DFT results

r2SCAN on r2SCAN+rVV10 geometries predicts that reacted SiMe3Cl (split into C3H9Si (on O) and Cl (on Al)) on clean (1-102) face of Al2O3 in the alpha phase (coverage 0.82 per nm²) (remark: other products may be lower) has a vacuum-level shift upon adsorption (vs. the adsorbate-free surface) of -0.04 eV.